Calculated properties

trigonal Hg3Te2 (space group P-3m1)
functional: DFT (r2SCAN)
formation energy: 0.00 eV/atom

hexagonal Ta2SrBa3O9 (space group P6_3/m)
functional: DFT (r2SCAN)
formation energy: -3.27 eV/atom

monoclinic LaCa3Li3N4 (space group Pm)
functional: DFT (r2SCAN)
formation energy: -0.83 eV/atom

SrRh2Sb2 (space group I4/mmm)
functional: r2SCAN+rVV10
formation energy: -0.74 eV/atom

tetragonal Zn2Be4Cu2Ni3 (space group I4/mmm)
functional: DFT (r2SCAN)
formation energy: -0.29 eV/atom

scotlandite (PbSO3)
functional: r2SCAN+rVV10
formation energy: -1.45 eV/atom
expt.: PbSO3 (phase not stated): formation enthalpy -669.9 kJ/mol (298 K)

trigonal Be3LaKO5 (space group P3)
functional: r2SCAN+rVV10
formation energy: -2.87 eV/atom

Lu2Pt2Cu (space group P4/mbm)
functional: DFT (r2SCAN)
formation energy: -0.96 eV/atom